Calculated properties

(11-20)-oriented MgYPt<sub>2</sub>Si<sub>2</sub> surface (P-3m1), 10.5 Å film | r²SCAN | density of states within about 0.2 eV of the Fermi level 0.487 states/eV per atom
PtPd<sub>2</sub>Ni<sub>4</sub> (R3m) | r2SCAN+rVV10 | density of states within about 0.2 eV of the Fermi level 0.716 states/eV per atom | spin polarisation near the Fermi level -58.32 % | largest spin moment on one atom 1.041 μB
(100)-oriented Sr<sub>3</sub>Ga<sub>4</sub> surface (Immm), 10.7 Å film | GGA-PBEsol | density of states within about 0.2 eV of the Fermi level 0.803 states/eV per atom
(100)-oriented MgAgCu<sub>2</sub> surface (I4/mmm), 7.7 Å film | r²SCAN (remark: doubtful) | density of states within about 0.2 eV of the Fermi level 0.295 states/eV per atom
(10-10)-oriented La<sub>3</sub>Rh<sub>2</sub>In<sub>3</sub> surface (P-62m), 13.2 Å film | r²SCAN | density of states within about 0.2 eV of the Fermi level 0.611 states/eV per atom
Mg<sub>2</sub>ZnSi (Amm2) | HISS | density of states within about 0.2 eV of the Fermi level 0.216 states/eV per atom | mean Fermi velocity 10.56 10⁵ m/s
TiTa<sub>2</sub>Te<sub>4</sub> (C2/m) | r²SCAN | density of states within about 0.2 eV of the Fermi level 0.433 states/eV per atom | spin polarisation near the Fermi level 28.52 % | largest spin moment on one atom 1.095 μB
(110)-oriented Ti<sub>3</sub>Pd<sub>2</sub> surface (P4/mmm), 8.0 Å film | r²SCAN (remark: doubtful) | density of states within about 0.2 eV of the Fermi level 0.863 states/eV per atom | spin polarisation near the Fermi level 11.25 %
(11-20)-oriented Mo<sub>3</sub>Ru<sub>2</sub>Ni surface (P-6m2), 4.1 Å film | HSE (remark: doubtful) | density of states within about 0.2 eV of the Fermi level 0.574 states/eV per atom
(110)-oriented W<sub>3</sub>GeSi<sub>5</sub> surface (I4mm), 4.6 Å film | optB88-vdW | density of states within about 0.2 eV of the Fermi level 0.756 states/eV per atom
MgPt2Al (P4/mmm), (110) surface, 4.1 Å film | HSE12s+SOC | density of states within about 0.2 eV of the Fermi level 0.400 states/eV per atom
C14 TiCr2 (P63/mmc), (10-10) surface, 8.4 Å film | LDA | density of states within about 0.2 eV of the Fermi level 1.233 states/eV per atom